First-principles data

Si0.5Ge0.5(100)-(2×1), with one H on each dimer atom, etch step (*Ge)2(*SiH)Ge• + NF3(g) → (*Ge)2(*SiH)GeF + NF2(g) (the dangling bond taking F from NF3), 1.22 nm² cell
functional: HSE06-D3(BJ)//r2SCAN+rVV10
remark: this method missed its lab check on barriers; one random arrangement of the alloy; semilocal DFT tends to lower or remove radicals' barriers
reaction barrier measured from the adsorbed initial state: 0.32 eV
saddle-point energy relative to the separated-reactant asymptote: 0.19 eV
reverse activation energy relative to the adsorbed products: 2.59 eV
max(E_later − E_earlier) over all pairs of states on the reaction pathway, desorption included: 0.32 eV

otherwise H-passivated Si(001)-2×1 surface with rebonded SB steps, reaction Br* + H* → HBr(g) (recombinative desorption) at the two atoms of the upper terrace's last dimer (Si-Br and Si-H), 4.73 nm² slab cell
functional: r2SCAN+rVV10
remark: this method missed its lab check on barriers; a structure isn't fully relaxed; no saddle was found
activation barrier: 3.01 eV

α-SiO2 (cristobalite) (101) functionalized with 4.9 NH2 groups per nm², etch step (*O)3Si(OH) + H2O(g) → (*O)2Si(OH)2 + *OH (H2O breaking the Si-O back bond), periodic slab with a lateral area of 1.63 nm²
functional: r2SCAN+rVV10
remark: this method missed its lab check on barriers; a higher saddle may lie on the way; the surface is metastable, as it has a lower form
reaction barrier measured from the adsorbed initial state: 1.73 eV
saddle-point energy relative to the separated-reactant asymptote: 1.15 eV
activation energy of the reverse reaction: 1.29 eV

chlorinated α-Al2O3(0001) with surface densities of 5.1 nm⁻² terminal Cl and 5.1 nm⁻² bridging OH, reaction O-H* + ZrCp(NMe2)3 → O-Zr(C5H5)(NMe2)2* + HNMe2 (first ligand exchange), 1.37 nm² slab cell
functional: HSE06-D3(BJ)//r2SCAN+rVV10
remark: r2SCAN+rVV10 missed its lab check on barriers; a higher saddle may lie on the way; a lower path may exist; the saddle covers only a later part of the step
reaction barrier starting from an intermediate, E_act: 4.63 eV
ΔETS with reactants at infinite separation as reference: 1.81 eV

clean InP(110) surface, etch step COF2(g) → COF (on 1 P) + F (on 1 In) (COF2 breaking its C-F bond), lateral cell area of 1.47 nm²
functional: r2SCAN+rVV10
remark: not checked against measurements; the path starts from an adduct; the saddle covers only a later part of the step
reaction barrier with respect to the adsorbed reactant: 0.04 eV
saddle-point energy relative to the separated reactants: -0.68 eV
max_(i<j) (Ej − Ei) along the reaction path: 0.04 eV

(0001) surface of InN, hydrogen-terminated away from the reaction site, reaction H2O(g) + C2H5* → OH* + C2H6(g) (exchange with a surface group; the molecule's H atom bonds to the surface group's C atom, and the rest of the molecule stays on the surface) at a surface In atom, H on 3 of every 4 surface atoms, including a neighbouring In, 1.30 nm² slab cell
functional: rev-vdW-DF2//r2SCAN+rVV10
remark: not checked against measurements
activation energy with respect to the adsorbed reactant: 0.83 eV
ΔETS with reactants at infinite separation as reference: -0.12 eV
reverse activation energy from the adsorbed products: 0.91 eV

Pt(111) clean surface, reaction Cl* + H* → HCl (ligand's removal by adsorbed hydrogen; following HCl → Cl* + H*), 1.07 nm² slab cell
functional: RPBE//r2SCAN+rVV10
remark: not checked against measurements; its electronic state is in doubt
forward barrier from the beginning of the reaction path: 0.43 eV
reverse activation energy from the adsorbed products: 0.04 eV
max(Ej − Ei) over all states i and later states j of the reaction path, including the desorbed state: 0.43 eV

CuCl2(001), ligand transfer Cl* + Sn(acac)2 → acac* + SnCl(acac), which hands acac to a top Cu atom (originally bonded to 4 Cl), lateral cell area of 1.67 nm²
functional: HSE06-D3(BJ)//r2SCAN+rVV10
remark: r2SCAN+rVV10 missed its lab check on barriers; a lower magnetic state may exist; a lower path may exist; a spin crossing wasn't calculated; its electronic state is in doubt; no saddle was found; the gas is oxidised by the surface as it binds; the product has a lower form
reaction barrier with respect to the adsorbed reactant: 4.10 eV